First-principles data

PBEsol run on CdGa2 (I4/mmm) finished: bulk modulus = 58 GPa
HSE06 run on manganese cobalt carbide (MnCoC2) (Amm2, #38), at p = 6 GPa finished: bulk modulus = 296 GPa
r2SCAN run on In4NP3 (P3m1, #156) finished: bulk modulus = 76 GPa
SevenNet-0 (machine-learned potential) run on GaAl4B3Sb8 (Cm) finished: bulk modulus = 57 GPa